{"compound": "Ta at the (11-24)[1-100] symmetric tilt grain boundary in hcp Ru", "system": "1.55 solute atoms per nm²", "method": "DFT (r2SCAN)", "remark": "this method missed its lab check", "minimum segregation energy over all sites, relative to the most stable bulk Ru site (negative if bound) [eV]": -0.42}